Simulation summary

Crystal	Space group	Functional	Formation energy [eV atom⁻¹]
EuWO4	I41/a	r2SCAN, corrected for spin-orbit coupling	-2.85